Crystal	Space group	System	Method	Remark	Result
ZnS	F-43m	slip by 1/6[11-2] on (111), in the glide set	HSE06 on r²SCAN geometries	not checked against measurements	unstable stacking fault energy (relaxed only along the normal) 769 mJ/m²; fault energy after the whole slip (relaxed only along the normal) 4.8 mJ/m²
Mo((CH3)3CN)2(C2H4)Cl adsorbed on Mo(110)	-	-	optB88-vdW//rev-vdW-DF2	the same calculation in rev-vdW-DF2 missed its lab check; some starts fell apart, so it may be short-lived	formation energy (against Mo(s), CH4(g), NH3(g), HCl(g) and H2(g)) 2.39 eV
surface reaction HCO_ads → CH_ads + O_ads on Rh(111) with 4.0 × 10¹⁴ cm⁻² of preadsorbed CHC	-	A = 1.01 nm²	r²SCAN+rVV10//rev-vdW-DF2	the same calculation in rev-vdW-DF2 missed its lab check on clean surfaces' barriers; the surface itself rearranges; counts from the reactant's rearranged layer; the slab's lower magnetic state isn't used	reverse activation barrier from the separately adsorbed products 1.92 eV; energy of the transition state less that on the clean surface, both relative to the gas 0.49 eV
Cu2O(100) slab with 5.6 bridge-bonded OH per nm² (native Cu oxide model)	-	reaction Mo(cht)(CO)3 → C10H7MoO3* + H* (by C-H scission; Mo(cht)(CO)3 = tricarbonyl(cycloheptatriene)molybdenum), supercell area of 1.43 nm²	r²SCAN+rVV10	not checked against measurements	reaction energy (from the separated reactants to the adsorbed products) 0.27 eV
reaction 1/6 AlH3(N(CH3)3)(g) + IrCl(CO)3(g) → Ir(s) + 1/6 AlCl3(g) + 1/6 N(CH3)3(g) + 3 CO(g) + 1/2 HCl(g)	-	-	RPBE//rev-vdW-DF2	this method missed its lab check, putting depositions too far uphill	electronic reaction energy 1.52 eV; reaction free energy with each gas at 1 bar (200 °C) -0.36 eV; reaction free energy with each gas at 1 bar (300 °C) -0.71 eV; reaction free energy with each gas at 1 bar (400 °C) -1.06 eV
aqueous [Co(C2H7NO)2(H2O)2]²⁺	-	octahedral, quartet, ligand bound by 2 alcohol OH and 2 amine N, protonated at coordinated alcohol O ×2; ligand, in any protonation state: ethanolamine	B3LYP-D4/C-PCM with no outer waters	-	O-H bond length of the most positive H 0.971 Å; zero-point energy 660.8 kJ/mol; coordination number of Co 6
V_O with added H near the a-SiO2/a-InGaZnO4 interface	-	5.6 Å into the a-SiO2 from interface 1	r2SCAN	one site in one model; the passivant doesn't stay bonded at the defect; its depth differs with its charge; this method missed its lab check	O-H bond length (charge state +3) 0.994 Å; harmonic O-H stretch wavenumber (charge state +3) 3212 cm-1; anharmonic O-H stretch wavenumber (charge state +3) 2905 cm-1; harmonic O-D stretch wavenumber (charge state +3) 2339 cm-1; anharmonic O-D stretch wavenumber (charge state +3) 2177 cm-1
clean NiSi(010) surface (indexed in Pnma with b as the shortest axis)	-	surface Ni atom (bonded to 4 Si, and to Si of the adsorbate; level with the adsorbate-free surface's top heavy atom) beside reacted SiF2 (split into FSi (on Ni and Si) and F (on Si)), coverage = 0.89/nm2	r²SCAN on r²SCAN+rVV10 geometries	the thin slab distorts; the surface is metastable, as it has a lower form; other products may be lower	Bader charge of Ni (ground state) -0.61 e; Bader charge of Ni (with the core hole, counting its charge) -0.22 e
the reaction SiFI3* → SiI3* + F* on Si-terminated Mo3Si(110)	-	-	rev-vdW-DF2	-	F-Si distance in the transition state (breaking bond) 2.54 Å; magnitude of the transition state's imaginary frequency (rigid slab) 130 cm-1; net Bader charge on the adsorbate in the transition state -0.91 e; zero-point correction to the forward barrier -0.04 eV
amorphous In-Ga-Zn oxide (In:Ga:Zn = 5:1:3)	-	O atom (bonded to 2 In and 1 Zn at 1.91 to 2.13 Å), defect-free, quenched sample 3	r²SCAN with semicore states	such values missed their lab check; a learned potential made the glass	quadrupole coupling C_Q of ¹⁷O 3.33 MHz
amorphous Si2N2O slab bearing 1.7 NH2, 3.4 OH and 3.4 NH per square nanometer of surface	-	band of the N-H stretch of NH bonded to two Si (2 modes per cell), simulation cell of 1.2 nm²	PBEsol	not checked against measurements; one small patch, and a learned potential made the glass; rough, from few k-points	infrared intensity (per cell, summed over both in-plane directions) 480 km/mol
amorphous Ga2O3	-	Ga atom (neighbours O at 1.82, 1.84, 1.87 and 1.88 Å; nearest metal Ga at 2.91 Å; 4.51 Å from the defect) at an O vacancy (charge +1; the missing O was bonded to 4 Ga; nearest metals Ga at 1.7 Å, Ga at 2.1 Å, Ga at 2.2 Å, Ga at 2.3 Å and Ga at 3.3 Å)	LAK on r²SCAN geometries	a learned potential made the glass; this form is never the stable one in HSE06	net s spin on the atom (in its PAW sphere) 0.003 electrons; net p spin on the atom (in its PAW sphere) 0.004 electrons; net d spin on the atom (in its PAW sphere) 0.002 electrons